Computed values

We ran r²SCAN+rVV10 on Ir2Co8Ni in #12 and found that its magnetic moment is 1.57 μB per atom.

When CaNi2As2 in #129 (biaxial ε∥ = -1.5%, (001) plane) is calculated with GGA-PBEsol (remark: doubtful: the k-mesh, or the interpolation on it, may be too coarse), the density of states within about 0.2 eV of the Fermi level is 0.579 states/eV per atom.